Simulation summary

4H-SiC, Ge_Si-H_i, on the quasi-cubic site of Si, net spin 0 μB at charge +1 and 1 μB at charge 0, in a metastable form at charge +1 by DD-r²SCAN (remark: one charge is never the lowest (negative U); such values missed their lab check) => E(q = +1, Req of q = 0) − E(q = +1, Req of q = +1) 2.69 eV